DFT results

isoferroplatinum (FePt3), (001) plane strained biaxially by +1.6%; HSE06 hybrid DFT (remark: not the ground state); lowest q = 0 optical phonon frequency ν_opt (minus sign if imaginary) 104.8 cm-1